DFT results

K2AgIrCl6 (P-3m1) was studied in PET-OMat-S (machine-learned potential), where its bulk elastic modulus equals 11 GPa.
Within MACE-MPA-0 (machine-learned potential), MgLa2SiO6 (No. 148) is found to have a bulk elastic modulus of 170 GPa.
Within DFT-PBEsol, WTiSi (Pmmn) (on the lattice of WMoSi) is found to have a near-Fermi-level density of states (DOS, window half-width ≈ 0.2 eV) of 0.563 states/eV per atom, a Drude ħω_p (rms average over x, y and z) of 3.048 eV and an orientationally averaged ρλ figure of merit of 18.16 10⁻¹⁶ Ω m².
Zn4S2SeTe (No. 38) was studied in DFT-PBEsol, where its formation energy equals -0.6 eV/atom.
Within DFT-r2SCAN, La2Ag2O5 (No. 12) (-4.5% biaxial strain in the (100) plane) is found to have a cell parameter a of 13.34 Å, a unit-cell edge length b of 4.060 Å, a unit cell dimension c of 4.994 Å, a volumetric mass density of 7.323 g/cm³, a mean distance to the closest neighbouring atom of 2.141 Å and a distance from lanthanum to the closest atom in its first coordination shell of 2.381 Å.
CdMg7O8 (No. 156) was studied in MACE-MPA-0+D3(BJ) (machine-learned potential), where its formation energy equals -2.6 eV/atom.
MgPd2Ag (Fm-3m) was studied in DFT-r2SCAN, where its calculated band gap equals 0.0 eV.
CaO (No. 186) was studied in DFT-HSE06, where its calculated smallest valence-to-conduction band gap at the same k-point equals 5.204 eV. In experiments on CaO (NaCl structure, Fm-3m), the smallest direct gap is 6.88 eV (2 K, at X).
TiCu3 (No. 194) was studied in DFT-HSE06, where its near-Fermi-level density of states (DOS, window half-width ≈ 0.2 eV) equals 0.654 states/eV per atom.
Within DFT-r2SCAN, β-Sn (No. 141) (+0.8% biaxial strain in the (100) plane) is found to have a near-Fermi-level density of states (DOS, window half-width ≈ 0.2 eV) of 0.447 states/eV per atom, a mean magnitude of the group velocity on the Fermi surface of 13.06 10⁵ m/s, a total energy per atom referenced to zero strain of 0.717 meV per atom and a mean in-plane stress σ∥ (positive = tensile) of 0.633 GPa.
Within DFT-PBEsol, ZnAlBO4 (No. 82) (+1.6% biaxial strain in the (001) plane, other dimensions held) is found to have a calculated band gap of 3.8 eV.
MgLa4Al (No. 123) was studied in PET-MAD-S 1.6 (machine-learned potential) (remark: doubtful: it relaxed to a cell whose proportions differ from the given one's by over 8%), where its isotropic shear modulus μ (Hill approximation) equals 10.01 GPa, its Hill-averaged Young's modulus equals 27.24 GPa, its elastic constant C11 equals 46.96 GPa, its elastic constant C12 equals 45.38 GPa, its elastic constant C13 equals 30.15 GPa and its elastic constant C33 equals 28.43 GPa.